Q: What does ωB97M(2) with measured sublimation enthalpies give for the reaction Ru(CH3)Cp(CO)2(g) + 14 H2O(g) → Ru(s) + 8 CO2(g) + 18 H2(g) (remark: the same calculation in ωB97M-V missed its lab check)?
A: The ΔH_298K for the reaction is 4.78 eV.